Calculated properties

crystal, space group, functional, result
CuInMg2S4, Pmn2_1, "the study of doping limits (r²SCAN, against HSE06's band edges)", p-type pinning energy relative to the VBM 0.77 eV; n-type doping limit (E_CBM − EF) 0.44 eV
Al2O6Sr3, R3c, "the study of doping limits (r²SCAN, against HSE06's band edges)", p-type pinning energy relative to the VBM 1.62 eV
CdCu2GeS2Te2, Fmm2, "the study of doping limits (r²SCAN+rVV10, against HSE06's band edges)", p-type pinning energy relative to the VBM -0.15 eV; n-type doping limit (E_CBM − EF) 0.33 eV; lesser of the p-type doping limit above EV and the n-type doping limit below EC -0.15 eV
OS2Sb2, P-1, "the study of doping limits (r²SCAN+rVV10, against HSE06's band edges)", p-type pinning energy relative to the VBM 0.71 eV
Na2Ta4O11, R-3c, "the study of doping limits (r²SCAN, against HSE06's band edges)", p-type pinning energy relative to the VBM 1.65 eV; n-type doping limit (E_CBM − EF) 0.43 eV
Cd4Se3Te, I-42m, "the study of doping limits (r²SCAN+rVV10, against HSE06's band edges)", p-type pinning energy relative to the VBM -0.06 eV; n-type doping limit (E_CBM − EF) -0.77 eV; lesser of the p-type doping limit above EV and the n-type doping limit below EC -0.77 eV
InSnTe, R-3m, "the study of doping limits (r²SCAN+rVV10, against HSE06's band edges)", p-type pinning energy relative to the VBM -0.56 eV
AsSb3Te6, P2_1/m, "the study of doping limits (r²SCAN+rVV10, against HSE06's band edges)", p-type pinning energy relative to the VBM -0.11 eV
Ba3Mo2O9, R-3c, "the study of doping limits (r²SCAN, against HSE06's band edges)", p-type pinning energy relative to the VBM 1.40 eV; n-type doping limit (E_CBM − EF) -0.31 eV
ilmenite MgO3Ti, -, "the study of doping limits (r²SCAN, against HSE06's band edges)", p-type pinning energy relative to the VBM 2.06 eV; n-type doping limit (E_CBM − EF) 0.32 eV
MgCd2Te3, Cc, "the study of doping limits (r²SCAN+rVV10, against HSE06's band edges)", p-type pinning energy relative to the VBM 0.06 eV; n-type doping limit (E_CBM − EF) 0.00 eV
Zn2GaO2N, Cmc21, "the study of doping limits (r²SCAN, against HSE06's band edges)", p-type pinning energy relative to the VBM 1.98 eV; n-type doping limit (E_CBM − EF) -0.74 eV
AgAlCdTe3, C222_1, "the study of doping limits (r²SCAN, against HSE06's band edges)", p-type pinning energy relative to the VBM 0.28 eV; n-type doping limit (E_CBM − EF) 0.58 eV
Ho2Se2Te, Fddd, "the study of doping limits (r²SCAN+rVV10, against HSE06's band edges)", p-type pinning energy relative to the VBM 0.15 eV; n-type doping limit (E_CBM − EF) -0.742 eV
Nb2O6Sr, Pbcn, "the study of doping limits (r²SCAN, against HSE06's band edges)", p-type pinning energy relative to the VBM 1.59 eV
β-GaSe, P63/mmc, "the study of doping limits (r²SCAN+rVV10, against HSE06's band edges)", p-type pinning energy relative to the VBM -0.80 eV
β-As2Te3, R-3m, "the study of doping limits (r²SCAN+rVV10, against HSE06's band edges)", p-type pinning energy relative to the VBM -0.02 eV; n-type doping limit (E_CBM − EF) 0.28 eV
BaGeN2, Cmce, "the study of doping limits (r²SCAN, against HSE06's band edges)", p-type pinning energy relative to the VBM 0.85 eV
Ce2O6Zr, P-3m1, "the study of doping limits (r²SCAN, against HSE06's band edges)", p-type pinning energy relative to the VBM 2.61 eV
InSe3Si, R-3, "the study of doping limits (r²SCAN+rVV10, against HSE06's band edges)", p-type pinning energy relative to the VBM 0.22 eV; n-type doping limit (E_CBM − EF) -0.404 eV
Ag2BeSe4Si, Pc, "the study of doping limits (r²SCAN, against HSE06's band edges)", p-type pinning energy relative to the VBM 0.05 eV; n-type doping limit (E_CBM − EF) 1.137 eV
CaFe2O4-type BaLa2O4, -, "the study of doping limits (r²SCAN, against HSE06's band edges)", p-type pinning energy relative to the VBM 0.91 eV
ZnMoO4, C2/m, "the study of doping limits (r²SCAN, against HSE06's band edges)", p-type pinning energy relative to the VBM 1.69 eV
LaLiSe2, P2_1/c, "the study of doping limits (r²SCAN, against HSE06's band edges)", p-type pinning energy relative to the VBM 0.03 eV; n-type doping limit (E_CBM − EF) -0.02 eV; lesser of the p-type doping limit above EV and the n-type doping limit below EC -0.02 eV
AsSi, P6_3/mmc, "the study of doping limits (r²SCAN+rVV10, against HSE06's band edges)", p-type pinning energy relative to the VBM -0.97 eV; n-type doping limit (E_CBM − EF) -0.625 eV
MgO5Zn4, P3m1, "the study of doping limits (r²SCAN+rVV10, against HSE06's band edges)", p-type pinning energy relative to the VBM -0.03 eV
BaGeO3, P2_12_12_1, "the study of doping limits (r²SCAN, against HSE06's band edges)", p-type pinning energy relative to the VBM 1.29 eV
BaSn2S5, Pccn, "the study of doping limits (r²SCAN, against HSE06's band edges)", p-type pinning energy relative to the VBM 0.73 eV
Ag2CdS2Se2Si, Pc, "the study of doping limits (r²SCAN, against HSE06's band edges)", p-type pinning energy relative to the VBM 0.44 eV; n-type doping limit (E_CBM − EF) 0.84 eV
Ba4P3, Pbam, "the study of doping limits (r²SCAN+rVV10, against HSE06's band edges)", p-type pinning energy relative to the VBM 0.38 eV
Mg2O3Zn, Immm, "the study of doping limits (r²SCAN, against HSE06's band edges)", p-type pinning energy relative to the VBM 0.29 eV; n-type doping limit (E_CBM − EF) 0.91 eV
Li2Zn2W2O9, P-3c1, "the study of doping limits (r²SCAN, against HSE06's band edges)", p-type pinning energy relative to the VBM 2.17 eV